Simulation summary

When sulfur-site silicon in Ge4SeS3 in #2 (ordered alloy, Wyckoff position 2i, coordinated by 3 Ge at an average distance of 2.44 Å) is calculated with DD-RSH-CAM (remark: this charge state isn't settled), the minimum Si–S interatomic distance in charge state +4 is 2.39 Å, the distance of the Si atom from the lattice site, charge +4 is 2.05 Å, the minimum Si–S interatomic distance in charge state +2 is 2.24 Å, the distance of the Si atom from the lattice site, charge +2 is 0.94 Å, the minimum Si–Se interatomic distance in charge state +1 is 2.43 Å and the distance of the Si atom from the lattice site, charge +1 is 0.82 Å. We ran r2SCAN on a silicon interstitial in zinc-blende ZnS (remark: the guest may have taken a host atom's site; this charge state isn't settled) and found that its minimum Si–S interatomic distance in charge state +4 is 2.14 Å, its minimum Si–S interatomic distance in charge state +2 is 2.19 Å and its minimum Si–S interatomic distance in charge state -2 is 2.12 Å.